Calculated properties

| formula | space group | theory | effective mass of electrons [m0] |
|---|---|---|---|
| NaSnAs | #186 | r²SCAN+rVV10 | 0.26 |